Simulation summary

Compound	Space group	Method	Result
CaTa2O6	#123	SevenNet-l3i5 (machine-learned potential)	arithmetic mean of the Voigt and Reuss shear moduli 87.22 GPa; Young's modulus (Voigt–Reuss–Hill average) 227.9 GPa; elastic stiffness c11 409.2 GPa; elastic stiffness c12 53.95 GPa; elastic stiffness c13 105.1 GPa; elastic stiffness c33 423.0 GPa
In2GaAl2P5	#119	MACE-MPA-0 (machine-learned potential)	arithmetic mean of the Voigt and Reuss shear moduli 38.68 GPa; Young's modulus (Voigt–Reuss–Hill average) 100.5 GPa; elastic stiffness c11 144.1 GPa; elastic stiffness c12 41.10 GPa; elastic stiffness c13 66.30 GPa; elastic stiffness c33 112.4 GPa
Cu4SnSiS6	#8	DFT-PBEsol	arithmetic mean of the Voigt and Reuss shear moduli 32.39 GPa; Young's modulus (Voigt–Reuss–Hill average) 86.05 GPa; highest Γ-point phonon frequency of the simulation cell 511.6 cm⁻¹; mixing enthalpy with respect to Cmc21 Cu2SiS3 and Cmc21 Cu2SnS3 7.229 meV atom⁻¹; isotropic Poisson ratio (VRH) 0.329; aggregate compressional wave velocity VP 5.312 km s⁻¹
YHfSbO6	P312	SevenNet-0+D3(BJ) (machine-learned potential)	arithmetic mean of the Voigt and Reuss shear moduli 64.69 GPa; Young's modulus (Voigt–Reuss–Hill average) 168.8 GPa; elastic stiffness c11 272.0 GPa; elastic stiffness c12 135.4 GPa; elastic stiffness c13 99.89 GPa; elastic stiffness c33 155.4 GPa
Na2GaAlO4	#82	MACE-MPA-0 (machine-learned potential)	arithmetic mean of the Voigt and Reuss shear moduli 35.73 GPa; Young's modulus (Voigt–Reuss–Hill average) 92.23 GPa; elastic stiffness c11 139.6 GPa; elastic stiffness c12 41.71 GPa; elastic stiffness c13 63.38 GPa; elastic stiffness c33 72.94 GPa
Sr3PBr3	#221	PET-OMAD-S (machine-learned potential)	arithmetic mean of the Voigt and Reuss shear moduli 20.25 GPa; Young's modulus (Voigt–Reuss–Hill average) 50.46 GPa; elastic stiffness c11 83.52 GPa; elastic stiffness c12 7.91 GPa; elastic stiffness c44 12.97 GPa; isotropic Poisson ratio (VRH) 0.246
NaAg4I5	#139	PET-OMat-S (machine-learned potential)	arithmetic mean of the Voigt and Reuss shear moduli 9.94 GPa; Young's modulus (Voigt–Reuss–Hill average) 26.69 GPa; elastic stiffness c11 40.15 GPa; elastic stiffness c12 20.48 GPa; elastic stiffness c13 21.96 GPa; elastic stiffness c33 45.09 GPa
Ag2AuGaF6	#12	DFT-PBEsol	arithmetic mean of the Voigt and Reuss shear moduli 18.64 GPa; Young's modulus (Voigt–Reuss–Hill average) 50.33 GPa; isotropic Poisson ratio (VRH) 0.350; aggregate compressional wave velocity VP 3.370 km s⁻¹; polycrystalline transverse sound velocity 1.620 km s⁻¹; Debye temperature ΘD from the average sound velocity 225.3 K